Simulation summary

According to optB88-vdW, orthorhombic Ag3Sb (#25) ([001] axis strained by +2%, remaining dimensions unchanged) has a calculated band gap of 0.0 eV. As measured, unstrained Ag3Sb (phase not stated) has a band gap of 0 eV (metallic, no gap). At the DFT-r2SCAN level, Cd2AsCl (P3m1) (-1.2% biaxial strain in the (0001) plane) shows a calculated band gap of 0.0 eV. According to SCAN, rhombohedral Ga2BiLaO6 (#155) has a calculated band gap of 2.6 eV. According to DFT-PBEsol, tetragonal Sn2GeC (#115) ((001) plane strained biaxially by -1%) has a calculated band gap of 0.0 eV.